r2SCAN run on Bi₄O₇ (space group P-1), (100) in-plane biaxial strain of +1.5% (remark: without LO-TO splitting) finished: highest zone-center phonon frequency = 636 cm⁻¹
PBEsol run on AgZn₂GaSe₄ (space group I-42m), uniaxially strained by +2.4% along [110] finished: lowest optical phonon at the zone centre (negative if imaginary) = 44.70 cm⁻¹
HSE06 run on SrAu₂CuGe (space group Imm2) finished: density of states within about 0.2 eV of the Fermi level = 0.333 states/eV per atom
PBEsol run on ordered In₀.₅Al₀.₂₅Ga₀.₂₅S (space group C2) finished: bulk modulus = 23 GPa